cobalt diselenide(001) surface (No. 227), 11.9 Å thin film | v2-sregTM | near-Fermi-level density of states (DOS, window half-width ≈ 0.2 eV): 0.674 states/eV per atom